First-principles data

[LAK on r2SCAN geometries] amorphous InGaZnO4 quenched at 3 K/ps, O atom (bonded to 1 In and 2 Ga; 3.86 Å from the defect) at interstitial H (charge -1; as a hydroxyl; nearest metals In at 2.5 Å, Zn at 2.6 Å, In at 2.6 Å, Ga at 2.8 Å and Zn at 2.8 Å) (remark: such values missed their lab check; a learned potential made the glass; it may ionize in a larger cell; metals trap two of the electrons, and in HSE06 such forms are almost never as stable as charge +1): quadrupole coupling C_Q of ¹⁷O = 3.67 MHz